{"compound": "rubidium silver niobium sulfide Rb2AgNbS4", "system": "(010)-oriented slab, thickness t ≈ 14 Å", "method": "vdW-DF-cx", "electron affinity [eV]": 2.95}
{"compound": "strontium peroxide (1 0 0)", "space_group": "#63", "system": "film 12.9 angstroms in thickness", "method": "LDA", "electron affinity [eV]": 1.94}
{"compound": "alpha-B", "space_group": "R-3m", "system": "(10-11) surface, 4.0 Å film", "method": "HISS", "electron affinity [eV]": 5.01}
{"compound": "ZnAlNO", "space_group": "Pca21", "system": "(100) surface, 5.5 Å film", "method": "PBEsol", "electron affinity [eV]": 3.43}